compound & symmetry & case & theory & remark & vacancy-induced Δμ_tot [μB] \\
\hline
Ba2GdNbO6 & I4/m & neutral O vacancy & r2SCAN & - & 2 \\
BaRu2Sb2 & I4/mmm & neutral V_Ru & r2SCAN+rVV10 & - & 0.00 \\
Co3Ni2 & R-3m & neutral V_Co & r2SCAN & - & -1.57 \\
NaTb3Se4 & Pm-3m & neutral V_Se & r2SCAN+rVV10 & 4f moments left out & 0.00 \\